First-principles data

Crystal, Space group, Case, Functional, Remark, Result
TaSe3, P2_1/m, at 600 K, r2SCAN+rVV10, -, v_median of heat carriers along the axis of largest κ 1.9 km/s; median lifetime of heat-carrying phonons along the direction of highest thermal conductivity 9.8 ps
Eu(CH3ON)2(HCO2)3, C2, -, DFT-r2SCAN, without LO-TO splitting, highest optical phonon frequency at Γ 3544 cm^-1
Ba4SrAu2O8, I4/mmm, -, DFT-r2SCAN, -, atomic volume 17.0 Å³/atom
K3HSe2O8, C2/c, electrons, HSE06 with spin–orbit coupling, -, S at carrier concentration 1e+18 cm⁻³ and T = 300 K -417 μV K⁻¹; S at carrier concentration 1e+19 cm⁻³ and T = 300 K -225 μV K⁻¹; S at carrier concentration 1e+20 cm⁻³ and T = 300 K -75 μV K⁻¹
La2BiInO7, Imma, -, r2SCAN with spin–orbit coupling, -, intrinsic electrical conductivity divided by the relaxation time at 900 K 0.0010 ×10¹⁸ per Ω m s
Rh2O3(II)-type In2O3, -, electrons, r2SCAN with spin–orbit coupling, -, (PF/τ)_max (300 K) 1.7 ×10¹⁰ W/(m K² s); (PF/τ)_max (600 K) 4.7 ×10¹⁰ W/(m K² s); (PF/τ)_max (900 K) 8.6 ×10¹⁰ W/(m K² s)
BeSnSb2, I-42d, at 300 K, r2SCAN+rVV10, -, frequency ω at which the normalized cumulative κL reaches 50% 30 cm^-1; frequency ω at which the normalized cumulative κL reaches 90% 76 cm^-1
CuTaF6, R-3, -, DFT-r2SCAN, -, frequency of the strongest IR mode 541 cm^-1; integrated intensity of the strongest infrared absorption band 1214 km/mol; IR intensity summed over all modes 2414 km/mol; highest polar longitudinal optical phonon frequency 618 cm^-1
C8H6N6NiZn, C2/c, -, r2SCAN and r2SCAN+rVV10, -, electronic dielectric constant 2.58; refractive index 1.60; n_max − n_min 0.141; R (below Eg) 0.054; electronic polarisability 23.4 Å³ per formula unit; highest polar longitudinal optical phonon frequency 3119 cm^-1
PrAgPb, P6_3mc, electrons, DFT-HSE06, -, (PF/τ)_max (300 K) 3.0 ×10¹⁰ W/(m K² s); (PF/τ)_max (600 K) 9.4 ×10¹⁰ W/(m K² s); (PF/τ)_max (900 K) 15 ×10¹⁰ W/(m K² s)
Cd2P2O7, P-1, holes, r2SCAN with spin–orbit coupling, -, (PF/τ)_max (300 K) 9.5 ×10¹⁰ W/(m K² s); (PF/τ)_max (600 K) 19 ×10¹⁰ W/(m K² s); (PF/τ)_max (900 K) 21 ×10¹⁰ W/(m K² s)
TaVO5, Pnma, -, DFT-r2SCAN, -, dω/dP of the highest-frequency phonon 9.3 cm-1/GPa; mode Grüneisen parameter γ(ω_max) 1.08; B0 124 GPa
ordered Cd0.5Zn0.5Te, Cm, holes, HSE06 with spin–orbit coupling, -, "(PF/τ)_max (300 K, abs(S) ≥ 100 μV/K) 4.8 ×10¹⁰ W/(m K² s)"
Ca3As2P, P-62m, -, r2SCAN and r2SCAN+rVV10, -, static k value 12.6
Ba4SnTe5, I4, -, r2SCAN+rVV10, -, "ω_max 146 cm^-1; ωLO,max at Γ 146 cm^-1; arithmetic mean of the phonon frequencies 80 cm^-1; Debye temperature from the mean phonon frequency 153 K; largest phonon DOS gap 0 cm^-1; vibrational energy at 0 K 14.9 meV per atom"
Hf2SnC MAX phase, -, -, DFT-r2SCAN, -, root-mean-square Fermi velocity 0.69 ×10⁶ m/s; ω_log 18 meV; λ-weighted rms phonon frequency √⟨ω²⟩ 29 meV; Eliashberg function moment 2∫ω α²F(ω) dω 340 meV²; phonon energy at which the cumulative electron-phonon coupling λ(ω) reaches half its total 16 meV; energy of the highest-frequency phonon mode 75 meV